1. Mg₂PAt (I4̄2d, no. 122): LAK (remark: doubtful: it includes the strain energy of another functional's geometry) E_form -0.81 eV per atom
2. ScGaAlN₃ (P3m1, no. 156): GGA-PBEsol E_form -1.17 eV per atom
3. Nb6PtAg (Pm-3): r²SCAN E_form -0.14 eV per atom
4. SrCu₄As₂ (R3̄m, no. 166): HSE E_form -0.47 eV per atom
5. Nb3VP4 (P3m1): GGA-PBEsol E_form -0.84 eV per atom
6. Ti₄Ga₃Hg (I4/mmm, no. 139): BEEF-vdW E_form -0.27 eV per atom
7. LaZnSi (P6₃/mmc, no. 194): r²SCAN E_form -0.73 eV per atom
8. TaV₂Ga (P4/mmm, no. 123): r²SCAN E_form -0.18 eV per atom
9. Mg₃BN₃ (P4/mmm, no. 123): PET-OMat-S (machine-learned potential) E_form -0.87 eV per atom
10. CdPdAu₆ (I4/mmm, no. 139): GGA-PBEsol E_form -0.12 eV per atom
11. A15 Nb₃Pt (Pm3̄n, no. 223): PET-OMAD-S (machine-learned potential) E_form -0.43 eV per atom
12. ScZrRuRh (P4mm, no. 99): RPA@r2SCAN E_form -0.84 eV per atom